formula, space group, system, functional, remark, result
"SiO2 (amorphous, surface OH: 4.1 nm⁻²)", -, "band of the Si-O stretch of OH bonded to Si (the higher in wavenumber of 2 such; 2 modes per cell) at the reacting site after the step O-H* + SiMe3(NC4H8) → O-SiMe2(NC4H8)* + CH4, in-plane cell area of 1.5 nm²", rev-vdW-DF2, "one small patch, and a learned potential made the glass; the product may have lower forms", average length of the stretching bonds 1.617 angstrom
bare (0001)-oriented β-Si3N4 surface, -, "C atom (bonded to 3 H and C; 2.0 Å above the adsorbate-free surface's top heavy atom; one of 7 alike) of intact adsorbed Ti(OiPr)4, adsorption density 0.67 nm⁻²", HSE06 ΔSCF on r2SCAN+rVV10 geometries, "its lab check passed, but had no case like this; the surface is metastable, as it has a lower form", "C 1s BE (vs. E_vac of the adsorbate-free surface, one-point calibration to experiment) 290.53 eV"
clean platinum (111) surface, -, "reaction TiCl3* → TiCl2* + Cl* (further dissociation; following TiCl4 → TiCl3* + Cl*; the grafted Ti is bonded to three Pt of the surface), A = 1.07 nm² per surface cell", rev-vdW-DF2//r2SCAN+rVV10, not checked against measurements; a higher saddle may lie on the way; its electronic state is in doubt; the saddle covers only part of the step; the saddle may be that of another motion, "forward activation energy 0.52 eV; reverse barrier height Eb,rev 0.11 eV"
"surface reaction CH3NH2_ads → CH3NH_ads + H_ads on Ti5Si3(0001), Si/Ti termination", -, -, optB88-vdW//rev-vdW-DF2, not checked against measurements; the program warned about an electronic state, "reaction energy relative to isolated adsorbed species, without coadsorbate interactions -1.71 eV"
dimer-reconstructed Ge(100)-(2×1) surface with each dimer atom capped by one Br, -, "etch step (*Ge)2GeBr2 + Br(g) → (*Ge)GeBr3 + *Ge• (Br• breaking the Ge-Ge back bond; once the site has reacted with 1 Br2), surface area of 1.28 nm² per cell", r2SCAN+rVV10, this method missed its lab check on barriers; includes the strain of a crowded layer; its electronic state is in doubt; one ligand starts as a bridge to another atom; other bonds change too; semilocal DFT tends to lower or remove radicals' barriers, "ΔE‡ relative to the adsorbed state 0.36 eV; activation energy of the reverse reaction, measured from an intermediate 1.33 eV; effective activation energy Ea,eff (largest uphill climb from any state to a later one) 0.78 eV"
interstitial-type O defect near the boundary of non-crystalline HfO2 on non-crystalline InGa3Zn2O8, -, "distance to interface 1 = 0.7 Å, in a-HfO2, CN(O) = 2 at q = +2, CN(Hf) = 2 and CN(Zn) = 2 at q = -2", hybrid DFT (HSE06), one site in one model; a metastable level; includes a wider rearrangement of the stack; this method missed its lab check; includes rebonding, "vertical defect level above the valence band edge of amorphous InGa3Zn2O8, charge state -1 to -2 3.41 eV; ionic relaxation energy in charge state -2 after a vertical transition from charge state -1 1.86 eV; ΔQ (-1/-2) 9.4 amu^½ Å"
amorphous In-Ga oxide (In:Ga = 2:1), -, "O atom (bonded to 3 In and 1 Ga; 3.05 Å from the defect) at an O vacancy (charge 0; the missing O was bonded to 2 In and 2 Ga; nearest metals Ga at 1.6 Å, In at 2.1 Å, Ga at 2.2 Å, In at 2.4 Å and Ga at 3.4 Å)", LAK on r2SCAN geometries, "such values missed their lab check; a learned potential made the glass; the structure isn't a minimum in HSE06; the sign means little, as η is near 1", ¹⁷O quadrupolar coupling constant C_Q -2.72 MHz
surface step SiH4* + F* → SiH3* + HF* on the Si-terminated NbSi2(10-12) surface carrying 16.3 preadsorbed F per nm², -, in-plane cell area 1.53 nm², rev-vdW-DF2, "this method missed its lab check on clean surfaces' barriers; the surface itself rearranges; the layer rearranges into a higher form than its reference, and a lower one may exist; the layer has a lower arrangement that the search missed; may include a further rebuilding of the surface; only an estimate, as no saddle converged", reverse barrier referenced to the products adsorbed separately 1.44 eV
amorphous form of In2O3, -, "O atom (bonded to 3 In; 3.11 Å from the defect) at an O vacancy with one H 3.3 Å away (charge -1; as H on metal; the missing O was bonded to 3 In; the metals nearest to the vacant site are In at 1.4 Å, In at 1.9 Å, In at 2.3 Å, In at 3.1 Å and In at 3.8 Å)", HSE06 on r2SCAN geometries, "such values missed their lab check; a learned potential made the glass; metals trap two of the electrons, and in HSE06 such forms are almost never as stable as charge +1", ¹⁷O quadrupolar coupling constant C_Q 5.54 MHz
CH3CHI adsorbed on I-precovered Ir(111) with 4.8 I atoms per nm², -, in-plane cell area 1.03 nm², RPBE//rev-vdW-DF2, the same calculation in rev-vdW-DF2 missed its lab check on clean surfaces; an adsorbed state may be short-lived, "E_form (ref. CH4(g), HI(g), H2(g)) 3.01 eV"
Al1 Os1, Pm-3m, "Pt diffusing by the vacancy mechanism, occupying the Al lattice site, associated with a missing Al atom", optB86b-vdW on r2SCAN geometries, "not checked against measurements; a lower, disordered structure isn't counted; in the lowest pair an atom of Os has filled the Al vacancy and left its own site empty", solute–vacancy binding energy (positive = attractive) 0.67 eV
amorphous In-Ga oxide (In:Ga = 1:1), -, "12 non-hydroxyl O atoms (those within 4 Å of the defect) at interstitial H (charge +1; as a hydroxyl; nearest metals Ga at 2.4 Å, Ga at 2.5 Å, In at 2.6 Å, In at 2.6 Å and In at 2.7 Å)", DFT (r2SCAN), "not checked against measurements; a learned potential made the glass; without the cell's charged background, about 0.2 eV higher per unit of positive charge", average initial-state O 1s core-level binding energy shift relative to the same atoms in the defect-free structure 0.14 eV
amorphous indium gallium zinc oxide with an atomic ratio of In:Ga:Zn = 1:1:2, -, "O atom (bonded to 2 In and 1 Ga; 3.00 Å from the defect) at an O vacancy (charge 0; the missing O was bonded to 2 In and 2 Zn; nearest metals Zn at 1.6 Å, In at 1.9 Å, In at 2.4 Å, Zn at 2.6 Å and Ga at 3.3 Å)", HSE06 on r2SCAN geometries, such values missed their lab check; a learned potential made the glass, ¹⁷O quadrupolar coupling constant C_Q 4.53 MHz
bare Co(0001), -, "ordered monolayer of the alcohol C10H5F17O (R-OH → RO* + ½ H2, R = 1H,1H,2H,2H-perfluorodecyl), 3.17 molecules per nm², 1 per cell", r2SCAN+rVV10 on rev-vdW-DF2 geometries, not checked against measurements, monolayer formation energy per molecule from the uncoated substrate and the vapor (negative values favorable) -1.73 eV; substrate work function before coating 5.11 eV
As1 Ga1, -, "As_Ga–Si_Ga complex, charge +1, atom: Si with 4 As at 2.32 to 2.40 Å, part of the defect", r2SCAN ΔSCF, such values missed their lab check; one k-point can split like atoms by about 0.3 eV; the frozen core may make Si's shifts 10 to 20% too large, ΔEB(Si 2p) relative to Si_Ga (q = +1) -0.21 eV; initial-state contribution to the Si 2p core-level shift relative to substitutional Si on the Ga site in charge state +1 -0.18 eV; core-hole screening contribution to the Si 2p binding-energy shift with respect to substitutional Si_Ga with charge +1 -0.03 eV
amorphous Si4O5N2, -, "reaction Si-O + HBr → Si-Br + H-O of one molecule with one Si-O bond, mean over 3 typical bonds", rev-vdW-DF2 on r2SCAN+rVV10 geometries, the same calculation in r2SCAN+rVV10 missed its lab check on reaction energies; a learned potential made the glass; at some sites the attacked bond doesn't fully break, energy of the product minus that of the free molecule plus the empty glass 1.64 eV
solid ZnF2, P42/mnm, etch reaction ZnF2(s) + CF3COOH(g) → ZnF(CF3COO)(g) + HF(g), RPBE//r2SCAN+rVV10, only r2SCAN+rVV10 has a lab check's verdict, "overall reaction energy, normalized per atom removed 1.29 eV"
gaseous SnF(NH2)2, -, name: diamidofluorotin, G0W0@ωB97X-D3(BJ)//ωB97X-D3(BJ), not checked against measurements, "EB of occupied level 7 (numbered from the HOMO, degenerate levels grouped) 13.0 eV; EB of occupied level 8 (numbered from the HOMO, degenerate levels grouped) 13.5 eV; EB of occupied level 9 (numbered from the HOMO, degenerate levels grouped) 13.8 eV; EB of occupied level 10 (numbered from the HOMO, degenerate levels grouped) 13.9 eV; EB of occupied level 11 (numbered from the HOMO, degenerate levels grouped) 14.2 eV; EB of occupied level 12 (numbered from the HOMO, degenerate levels grouped) 16.5 eV"
amorphous oxide of Ga and Zn in the atomic ratio 1:1, -, "O atom (bonded to 2 Ga and 1 Zn; 3.81 Å from the defect) at interstitial H (charge +1; as a hydroxyl; nearest metals Zn at 2.4 Å, Zn at 2.5 Å, Zn at 2.5 Å, Ga at 3.0 Å and Zn at 3.0 Å)", DFT (r2SCAN), "not checked against measurements; a learned potential made the glass; without the cell's charged background, about 0.2 eV higher per unit of positive charge; with the core hole its sign may differ", O 1s BE shift (initial state only) vs. mean O BE of the defect-free film -0.12 eV; initial-state O 1s core-level shift (CLS) from the same atom's binding energy in the pristine structure 0.03 eV
N1 Ta1, P-62m, "(10-10) surface plane, ε-phase structure, 18.0 Å slab, relaxed in the 1×1 cell, cut between atomic planes 1.50 Å apart, with Ta and N outermost on one side and Ta on the other", DFT (r2SCAN), r2SCAN probably overstates the clean faces' magnetism; may depend on the slab's thickness, electron work function (on the side cut with Ta and N outermost) 4.51 eV; electron work function (on the side cut with Ta outermost) 4.20 eV
TiN, Fm-3m, "ordered alloy with P on 1 of 8 N sites, neutral Ti8N7P cell of symmetry Fm-3m, in tension along [100], other stresses relaxed", DFT (r2SCAN), -, d(Ti–N) of the most stretched bond at tensile strain ε = 0% 2.018 angstrom; d(Ti–N) of the most stretched bond at tensile strain ε = 1% 2.036 angstrom; d(Ti–N) of the most stretched bond at tensile strain ε = 2.5% 2.063 angstrom; d(Ti–N) of the most stretched bond at tensile strain ε = 5% 2.108 angstrom; d(Ti–N) of the most stretched bond at tensile strain ε = 7.5% 2.152 angstrom; d(Ti–N) of the most stretched bond at tensile strain ε = 10% 2.200 angstrom
Ti-O bond breaking by OH⁻(aq) in TiO2 modeled as a Ti(OH)F2-OTi(OH)3 cluster, -, "with 3 extra water molecules treated explicitly, 1 mol L⁻¹ etchant, via hydrolysis", PBE0-D3(BJ)/SMD//B3LYP-D4, "this method missed its lab check; the metal has fewer neighbors than in many solids, so may react far more easily than its film; the metal may hold too few waters; ωB97M-V's barriers on metals are below measured ones; forms with a further bridge, which can be much lower, were left out", Gibbs free energy barrier at 25 °C (largest rise from the reactants or any preceding minimum) 45.2 kJ mol⁻¹; log10 of the Eyring rate constant per bond (s⁻¹) at 25 °C and 1 M etchant 4.9
"single Ti adatom on hydroxylated monoclinic HfO2(-111), with 2.3 terminal OH and 2.3 bridging OH per nm²", -, surface reaction allowed, r2SCAN+rVV10, "this method missed its lab check; may include a change of the surface itself; it reacts with the surface, and a lower structure may well be missing", adsorption energy relative to the isolated gas-phase atom (positive = exothermic) 2.55 eV
intralayer interstitial Re in free-standing monolayer WSe2 (2H phase), -, -, r2SCAN+rVV10, the same atoms are lower as another defect; not checked against measurements, binding energy of the free neutral atom to the sheet (positive if bound) 1.96 eV